Calculated properties

At the PBEsol+SOC level, CmPt₂ (Fd-3m) shows a near-Fermi-level density of states (DOS, window half-width ≈ 0.4 eV) of 0.620 states/eV per atom, a maximum spin magnetic moment on a single atom of 6.397 μ_B and a magnitude of the largest atomic orbital magnetic moment of 0.135 μ_B.
At the r²SCAN level, a neutral cobalt vacancy (site 1 of 4) in Co8 Hf1 Mg3 (P3m1) (36-atom supercell, referenced to the pure elements) (remark: doubtful: it includes the strain energy of another functional's geometry) shows an E_form of 1.42 eV.
At the r²SCAN level, Ba3 La4 O9 (R3) shows a formation enthalpy of -3.36 eV per atom.
According to PBEsol, Mo4Rh5Zn (P4/mmm) has a near-Fermi-level density of states (DOS, window half-width ≈ 0.2 eV) of 0.552 states/eV per atom, a shear modulus (VRH average) of 144.5 GPa, an isotropic Young's modulus in the Voigt–Reuss–Hill (VRH) scheme of 367.9 GPa, a stiffness matrix element C11 of 528.8 GPa, a stiffness matrix element C12 of 102.4 GPa and a stiffness matrix element C13 of 191.6 GPa.
According to MACE-MPA-0 (machine-learned potential), a neutral Si interstitial in Mn2Al3Si2 (Cm) (35-atom cell, from the pure elements) (remark: doubtful: a label or description may not fit the structure that was computed) has an E_form of 0.94 eV.
According to HSE06, ordered Ga₀.₄Al₀.₃In₀.₃P₀.₄Sb₀.₆ (Cm) (remark: doubtful: it includes the strain energy of another functional's geometry) has an energy relative to the composition-weighted average of Ga₂Al₃P₂Sb₃ and Ga₂In₃P₂Sb₃ in their R3m forms of -0.970 meV/atom.
At the PBEsol level, Pd substituting for Mg in MgAl2O4 (I41/amd) (1 in 4) shows a calculated maximum gap around the Fermi energy of 2.159 eV and a calculated energy of the lowest unoccupied state relative to the highest occupied state of 0.000 eV.
According to LDA, a nanosheet of Cl2 F2 La2 Se1 (R-3m) (number of layers: 1) has a calculated band gap of 2.52 eV.
At the HSE06 level, a gold dopant on a platinum site in Cu3 Pt2 (P4₂/m) (1 out of 12) shows a near-Fermi-level density of states (DOS, window half-width ≈ 0.4 eV) of 0.307 states/eV per atom.
According to PBEsol+D3(BJ), an antimony dopant on a silicon site in ordered SiS₀.₅Se₁.₅ (Cm) (25% Sb substitution) has a net spin magnetic moment per cell of 0.963 μ_B and a maximum spin magnetic moment on a single atom of 0.199 μ_B.
At the SevenNet-l3i5+D3(BJ) (machine-learned potential) level, the (1 1 0) face of F6 K1 Mn1 Rb1 (F-43m) (11.8 Å thick film) shows an E_surf of 0.29 J/m2.
At the PBEsol level, a film, in (001) orientation, of Ge1 Hf1 Nb2 (about 8 Å thick, orientation given in the ordered crystal's axes, with tantalum in place of the outermost niobium) shows a calculated band gap of 0.00 eV.
At the PBEsol level, a neutral sulfur vacancy (site 1 of 2) in ordered CdS₀.₂₅Se₀.₇₅ (P3m1) (48-atom supercell, referenced to the pure elements) shows an E_form of 2.80 eV.
At the LDA level, the (0 1 0) face of Fe1 Si2 Ti2 (C2/m) (3.7 Å thick film) shows a workfunction of 4.64 eV.
According to SevenNet-l3i5 (machine-learned potential), the (1 1 0) face of Ag1 Ni2 Si1 (P4/mmm) (7.7 Å thick film) has an E_surf of 1.08 J/m2.
According to LDA, a neutral oxygen vacancy in LiH₃N₃C₃O₃Cl (R3m) (28-atom supercell, referenced to the pure elements) (remark: doubtful: it includes the strain energy of another functional's geometry) has an E_form of 4.81 eV.
According to r2SCAN+rVV10, Pd substituting for Co (site 4 of 7) in Co7NiCu4 (P3m1) (4.76% Pd) has a near-Fermi-level density of states (DOS, window half-width ≈ 0.4 eV) of 0.663 states/eV per atom, a spin polarisation near the Fermi level of -52.75 %, a net spin magnetic moment per cell of 36.29 μ_B and a maximum spin magnetic moment on a single atom of 1.882 μ_B.
At the LDA+U level, an iodine dopant on a chlorine site in Am1 Cl1 O1 (P4/nmm) (1 out of 8) shows a net spin magnetic moment per cell of 48 μ_B and a maximum spin magnetic moment on a single atom of 5.349 μ_B.
At the PBEsol level, the (11-20) face of Ba1 Ga1 Pd2 (R-3m) (6.6 Å thick film) shows a near-Fermi-level density of states (DOS, window half-width ≈ 0.2 eV) of 0.468 states/eV per atom.
At the HSE06 level, the (0 1 0) face of Pu (Fddd) (12.4 Å thick film) (remark: doubtful: it includes the strain energy of another functional's geometry) shows an E_surf of 1.88 J/m2.
According to r²SCAN, Ru3 V1 (Pm-3m) has a near-Fermi-level density of states (DOS, window half-width ≈ 0.2 eV) of 1.111 states/eV per atom and an average band velocity magnitude at EF of 4.623 10⁵ m/s.
According to PET-OMAD-S (machine-learned potential), Sr3Mg2Zn7 (C2/m) has a formation enthalpy of -0.17 eV per atom.
At the PET-MAD-S 1.6 (machine-learned potential) level, an iodine dopant on a selenium site in As1 Cu3 Se4 (I-42m) (1 out of 16) shows a substitutional energy of 0.32 eV.
According to r²SCAN, ordered Cd₀.₇₅Hg₀.₂₅Te (P3m1) has a calculated maximum gap around the Fermi energy of 0.570 eV and a calculated energy of the lowest unoccupied state relative to the highest occupied state of 0.570 eV. In the lab, Cd0.75Hg0.25Te (alloy, F-43m) shows an optical gap of 1.03 eV (film, electrodeposited, annealed at 300 C, optical absorption).
According to PET-MAD-S 1.6 (machine-learned potential), ordered AgZnIn₀.₇₅Ga₀.₂₅ (P3m1) has a shear modulus (VRH average) of 9.30 GPa, an isotropic Young's modulus in the Voigt–Reuss–Hill (VRH) scheme of 26.64 GPa, a stiffness matrix element C11 of 70.24 GPa, a stiffness matrix element C12 of 60.46 GPa, a stiffness matrix element C13 of 56.92 GPa and a stiffness matrix element C33 of 116.3 GPa.
According to r²SCAN, the (10-11) face of Rh3 W1 (P6₃/mmc) (6.4 Å thick film) has a workfunction of 4.63 eV.
According to HSE06, the (1 1 1) face of In1 Ti3 (Pm-3m) (9.5 Å thick film) has a workfunction of 4.34 eV.
According to HSE06, Al2 Mg1 Si2 Sr1 (P-3m1) (remark: doubtful: it includes the strain energy of another functional's geometry) has an energy relative to the composition-weighted average of SrMgSi₄ and SrMgAl₄ in their P6/mmm forms of -128.0 meV/atom.
At the r²SCAN level, Hf substituting for V in D022 VAl3 (I4/mmm) (1 in 9) shows a near-Fermi-level density of states (DOS, window half-width ≈ 0.4 eV) of 0.273 states/eV per atom.
At the r²SCAN level, a neutral In vacancy (site 1 of 3) in In5AlAs6 (P-1) (36-atom cell) shows a near-Fermi-level density of states (DOS, window half-width ≈ 0.4 eV) of 0.353 states/eV per atom.
According to vdW-DF2, the (0 1 0) face of I1 K1 O3 (P2₁/m) (12.7 Å thick film) has an electron affinity χ of 2.94 eV.
At the r2SCAN+rVV10 level, a platinum dopant on a palladium site (site 1 of 7) in Mo3 Pd13 (Amm2) (1 out of 26) shows a substitutional energy of -0.25 eV.